First-principles data

* TaMn2Ga (P4/mmm), +1.2% biaxial strain in the (001) plane: r²SCAN (remark: doubtful: it relaxed to a cell whose proportions differ from the given one's by over 8%) atomic volume 14.2 Å^3/atom
* Mg2SnCdTe4 (I-4): LDA atomic volume 34.8 Å^3/atom